crystal & space group & functional & result \\
\hline
Na$_{3}$BiPu$_{2}$Te$_{6}$ & C2/m & r2SCAN+rVV10 shifted to the HSE06 gap & refractive index at long wavelengths 2.70; electronic permittivity 7.29; refractive index at 589 nm 2.99; birefringence at long wavelengths 0.205; birefringence at 589 nm 0.347; onset of direct absorption at 1 per μm 2.27 eV \\
C13H12N2O4 & P21 & r2SCAN+rVV10 shifted to the HSE06 gap & refractive index at long wavelengths 1.77; electronic permittivity 3.14; refractive index at 589 nm 1.82; birefringence at long wavelengths 0.273; birefringence at 589 nm 0.310; Abbe number 20 \\
La3O3(AsO4) & C2/m & r2SCAN shifted to the HSE06 gap & refractive index at long wavelengths 1.86; electronic permittivity 3.46; refractive index at 589 nm 1.89; birefringence at long wavelengths 0.032; birefringence at 589 nm 0.034; Abbe number 44 \\
C2H6ClN5O4 & P-1 & r2SCAN+rVV10 shifted to the HSE06 gap & refractive index at long wavelengths 1.65; electronic permittivity 2.73; refractive index at 589 nm 1.67; birefringence at long wavelengths 0.233; birefringence at 589 nm 0.248; Abbe number 47 \\